## (100) tetragonal SrPt₂CuGa surface [I4̄m2], 8.3 Å film
MS-PBEl results
work function: 3.5 eV

## Ag8Al [I4/mmm], (001) surface, 4.1 Å film
EAM (force field) results
surface energy: 1.0 J/m2

## monoclinic MnZn₂O₃ [Cc], neutral vacant Mn site, 36-atom cell
hybrid DFT (HSE06) results
calculated widest gap near the Fermi level: 1.779 eV
calculated gap between filled and empty levels: 1.779 eV
net spin moment of the cell: 3 μB
largest spin moment on one atom: 4.475 μB

## rhombohedral SnGe₈Si [R3m], Ge-site In (site 4 of 8), 1 in 24
DFT (LDA) results
density of states within about 0.4 eV of the Fermi level: 0.131 states/eV per atom

## monoclinic CaAg₆Al₆ [C2/m], Ag-site In (site 3 of 3), 1 in 12
mBEEF results
remark: doubtful: it includes the strain energy of another functional's geometry
substitution energy: 0.8 eV

## tetragonal Cs₂N₃Cl [P4/mbm]
PET-MAD-S 1.6 (machine-learned potential) results
volume: 26 Å³/atom

## 9R-barium metasilicate
TASK results
electron effective mass: 0.45 m_e

## double perovskite strontium aluminum tantalate [Fm3̄m], Ta-site Rh, 1 in 4
hybrid DFT (HSE06) results
remark: doubtful: the run may have ended in a false, metastable or unconverged electronic or spin state
calculated widest gap near the Fermi level: 2.248 eV
calculated gap between filled and empty levels: 1.450 eV

## rhombohedral CaGe₂As₂ [R3̄m], 2D sheet, 2 layers
rVV10 results
electron affinity: 3.9 eV

## monoclinic Cd₅Zn₃Se₈ [Cm], neutral vacant Se site (site 8 of 8), 32-atom cell
HISS results
calculated widest gap near the Fermi level: 1.974 eV
calculated gap between filled and empty levels: 1.974 eV

## monoclinic Mg₂AgInS₄ [Cm], neutral vacant Mg site (site 2 of 2), 32-atom cell, from the pure elements
DFT (PBEsol) results
formation energy: 4.7 eV

## NiFe, (110) surface slab, about 10 Å thick ({110} on the underlying cubic axes)
HSE12s results
density of states within about 0.2 eV of the Fermi level: 0.231 states/eV per atom
spin polarisation near the Fermi level: 5.89 %
largest spin moment on one atom: 3.405 μB

## monoclinic CsSnSb [C2/m]
HSEsol results
density of states within about 0.4 eV of the Fermi level: 0.105 states/eV per atom

## rhombohedral MgSc₂Au₄In [R3̄m], neutral In-on-Au antisite defect (next to 6 Au, 1 In, 3 Mg and 4 Sc), 32-atom cell, from the pure elements
PET-OMat-S (machine-learned potential) results
formation energy: 0.9 eV

## (110) tetragonal Hf₄CuZn₃ surface [P4/mmm], 6.8 Å film
DFT (PBEsol) results
surface energy: 1.9 J/m2

## trigonal InCdTiCl₆ [P312], neutral In interstitial, 27-atom cell, from the pure elements
DFT (PBEsol) results
formation energy: 0.9 eV

## SrMg₂I₆, 2D sheet
r2SCAN-L results
ionization potential: 6.6 eV

## (110) tetragonal RhCo₂Ni₂Al₅ surface [P4/mmm], 4.0 Å film
PBEsol+DMFT results
largest lasting moment of a d shell in the paramagnet: 0.830 μB
largest instantaneous moment of a d shell: 1.521 μB
mass enhancement of the quasiparticles: 2.463

## TaVSi [P-62m], neutral V-on-Si antisite (6-fold site), 27-atom cell, from the pure elements
DFT (r2SCAN) results
formation energy: 2.6 eV

## (0001) rhombohedral In₆Sn₇ surface [R3̄m], 10.1 Å film
DFT (r2SCAN) results
remark: doubtful: it includes the strain energy of another functional's geometry
surface energy: 0.4 J/m2

## normal spinel magnesium aluminate, Al-site Ge, 1 in 16
DFT (LDA) results
remark: doubtful: it includes the strain energy of another functional's geometry
substitution energy: 6.1 eV

## LiCrCoIO6 [R3]
MACE-MPA-0 (machine-learned potential) results
remark: doubtful: it relaxed to a cell whose proportions differ from the given one's by over 8%
bulk modulus: 87 GPa

## hexagonal LaYPd₄Al₂ [P6̄m2], Al-site Zn, 1 in 8
DFT (PBEsol) results
density of states within about 0.4 eV of the Fermi level: 0.535 states/eV per atom

## monoclinic In₂Ga₂Se₃Te [Cm], neutral Se-on-Te antisite defect, 48-atom cell, from the pure elements
r2SCAN+D3(BJ) results
formation energy: -0.5 eV